Simulation summary

At the optB88-vdW level, TaWSe₂Te₂ (P6̄m2, #187) (-1% axial strain in the [11̄00] direction) shows a near-Fermi-level density of states (DOS, window half-width ≈ 0.2 eV) of 0.533 states/eV per atom, an energy difference ΔE with respect to the unstrained lattice of 0.977 meV per atom and an axial stress under uniaxial loading (tensile positive) of -1.302 GPa.
According to DFT (LDA), 1T-NbSe2 (P-3m1) has a near-Fermi-level density of states (DOS, window half-width ≈ 0.2 eV) of 0.548 states/eV per atom and an avg. Fermi velocity v_F of 5.146 10⁵ m/s.
At the DFT-PBE level, CeCuBi (F4̄3m, #216) (remark: doubtful) shows a near-Fermi-level density of states (DOS, window half-width ≈ 0.2 eV) of 2.829 states/eV per atom and a spin polarization near E_F of 67.49 %.
According to DFT-PBEsol, B11 TiAg (P4/nmm, #129) (+1.5% axial strain in the [100] direction) has a near-Fermi-level density of states (DOS, window half-width ≈ 0.2 eV) of 0.432 states/eV per atom, an avg. Fermi velocity v_F of 4.256 10⁵ m/s, an energy difference ΔE with respect to the unstrained lattice of 1.542 meV per atom and an axial stress under uniaxial loading (tensile positive) of 2.215 GPa.
At the rev-vdW-DF2 level, ZrVTi₂Si₄ (Pmm2, #25) shows a near-Fermi-level density of states (DOS, window half-width ≈ 0.2 eV) of 0.572 states/eV per atom.
According to DFT-PBE, Zr₂TiNiSi₄ (Pm, #6) (under biaxial strain of -4.5% in the (100) plane) has a near-Fermi-level density of states (DOS, window half-width ≈ 0.2 eV) of 0.529 states/eV per atom, an energy difference ΔE with respect to the unstrained lattice of 48.51 meV per atom and an average in-plane stress (tensile positive) of -11.83 GPa.
At the DFT-r2SCAN level, PtPdGeSi (Pm, #6) (+2.4% axial strain in the [100] direction) shows a near-Fermi-level density of states (DOS, window half-width ≈ 0.2 eV) of 0.265 states/eV per atom, an energy difference ΔE with respect to the unstrained lattice of 3.978 meV per atom and an axial stress under uniaxial loading (tensile positive) of 3.479 GPa.
According to SCAN, Ru₃Pt (Imm2, #44) (under biaxial strain of +2.25% in the (001) plane, other dimensions fixed) has a near-Fermi-level density of states (DOS, window half-width ≈ 0.2 eV) of 1.121 states/eV per atom and an avg. Fermi velocity v_F of 3.824 10⁵ m/s.